compound & system & functional & remark & result \\
\hline
O vacancy with 2 N in place of 2 O beside it near the interface of amorphous SiO2 on β-Ga2O3(-201) & 1.0 Å into the β-Ga2O3 from interface 1 & HSE06 & one site in one model; a metastable level; the defect moves or rebonds away from this site; includes a wider rearrangement of the stack; this method missed its lab check & (+2/+1) charge transition level above the VBM of β-Ga₂O₃ 1.78 eV \\
oxygen vacancy near the a-Al₂O₃/β-Ga₂O₃(-201) interface & 6.0 Å into the β-Ga2O3 from interface 1 & TASK & one site in one model; a metastable level in HSE06; the same calculation in HSE06 missed its lab check & (+2/+1) charge transition level above the VBM of β-Ga₂O₃ 2.77 eV; (+1/0) charge transition level above the VBM of β-Ga₂O₃ 2.16 eV \\